Calculated properties

Cs2Pt3S4 in Fmmm by DFT-PBEsol -> mean electronic relative permittivity 6.330, long-wavelength refractive index (mean over directions) 2.516
vacancy-ordered double perovskite Cs2TeCl6 in Fm-3m, No. 225 by DFT-PBE -> mean electronic relative permittivity 3.037
Na4MgTe2Cl2 in I4/mmm, No. 139 by DFT (LDA) (remark: doubtful) -> mean electronic relative permittivity 4.791, long-wavelength refractive index (mean over directions) 2.189
ordered In0.5Ga0.5BN2 in Pm, No. 6 by DFT-PBE -> mean electronic relative permittivity 6.327
TiSiC2 in P63mc by DFT-PBE (remark: doubtful) -> mean electronic relative permittivity 14.74, long-wavelength refractive index (mean over directions) 3.839
NaH in Fm-3m by r²SCAN+D3(BJ)-ATM -> mean electronic relative permittivity 2.886
ordered SrSe0.5S0.5 in P4/mmm, No. 123 by PBEsol+D3(BJ) -> mean electronic relative permittivity 5.016, long-wavelength refractive index (mean over directions) 2.240, birefringence (extraordinary less ordinary index) -0.003
GaBP2 in R3m, No. 160 by DFT-PBEsol (remark: doubtful) -> mean electronic relative permittivity 10.66, long-wavelength refractive index (mean over directions) 3.266
Ti2GeO6 in C2, No. 5 by DFT-PBEsol -> mean electronic relative permittivity 3.429, long-wavelength refractive index (mean over directions) 1.852
YScInN3 in I4mm, No. 107 by AM05 (remark: doubtful) -> mean electronic relative permittivity 10.92, long-wavelength refractive index (mean over directions) 3.305
NaLiSc2F8 in P2/m by DFT-PBE -> mean electronic relative permittivity 2.426, long-wavelength refractive index (mean over directions) 1.558
ScInN2 in R-3m by DFT-PBEsol -> mean electronic relative permittivity 9.116, long-wavelength refractive index (mean over directions) 3.019
ZnSiO3 in R3c, No. 161 by DFT-PBEsol -> mean electronic relative permittivity 4.024, long-wavelength refractive index (mean over directions) 2.006, birefringence (extraordinary less ordinary index) -0.024 [expt.: ZnSiO3 (amorphous): refractive index 1.65 (at 589 nm)]
ZrSiC2 in R3m, No. 160 by DFT-PBEsol (remark: doubtful) -> mean electronic relative permittivity 14.76, long-wavelength refractive index (mean over directions) 3.841
LiGaS2 in C2, No. 5 by PBE+D3(BJ) -> mean electronic relative permittivity 5.879
Ba4Cl3F5 in Pm, No. 6 by DFT-PBEsol -> mean electronic relative permittivity 2.798, long-wavelength refractive index (mean over directions) 1.673
tetragonal SrTiO3 in I4/mcm by DFT-PBEsol -> mean electronic relative permittivity 6.373, long-wavelength refractive index (mean over directions) 2.524 [expt.: SrTiO3 (cubic, Pm-3m): refractive index 2.409 (at 589 nm, synthetic); SrTiO3 (perovskite, Pm-3m): electronic permittivity 5.2]
ordered GeZr0.5Ti0.5O4 in P2, No. 3 by DFT-PBE -> mean electronic relative permittivity 4.878, long-wavelength refractive index (mean over directions) 2.209
Ca4AsSbO in I4mm, No. 107 by DFT-PBE (remark: doubtful) -> mean electronic relative permittivity 9.066, long-wavelength refractive index (mean over directions) 3.011
ordered Mg0.25Zn0.75O in Pm, No. 6 by DFT-PBEsol (remark: doubtful) -> mean electronic relative permittivity 4.378, long-wavelength refractive index (mean over directions) 2.092
ordered Mg0.25Cd0.75S0.5Se0.5 in Cm, No. 8 by DFT-PBEsol (remark: doubtful) -> mean electronic relative permittivity 6.400
LiNbO3-type ZnTiO3 in R3c by DFT-PBEsol -> mean electronic relative permittivity 6.190, long-wavelength refractive index (mean over directions) 2.488, birefringence (extraordinary less ordinary index) -0.142
ordered Hf0.25Zr0.5Ti0.25O2 in I-4, No. 82 by DFT-PBEsol -> mean electronic relative permittivity 5.691, long-wavelength refractive index (mean over directions) 2.386, birefringence (extraordinary less ordinary index) -0.139
PbCdF4 in R-3m, No. 166 by DFT-PBE (remark: doubtful) -> mean electronic relative permittivity 3.142, long-wavelength refractive index (mean over directions) 1.773